DFT results

Formula & System & Theory & Remark & ⟨ε^S⟩, static relative permittivity & Lowest principal clamped static permittivity ε^S & Intermediate principal value of the clamped static dielectric tensor & Greatest principal value of the static relative permittivity tensor at zero strain change \\
\hline
t-ZrO2 (P42/nmc) with 12.5% Al on cation sites, compensating O vacancies on 3.12% of O sites, and the dopants clustered on neighbouring sites & unstrained Zr28Al4O62 supercell & r²SCAN & the same calculation in r2SCAN+rVV10 missed its lab check; the tetragonal cell is distorted, and is tetragonal only on average & 36.9 & 19.9 & 35.8 & 55.0 \\
monoclinic P21/c Hf0.5Zr0.5O2 co-doped with Ga (9.38%) and P (9.38%) on the cation sublattice & zero pressure, one Hf13Zr13Ga3P3O64 SQS & r²SCAN+rVV10 & - & 17.9 & 15.3 & 17.1 & 21.3 \\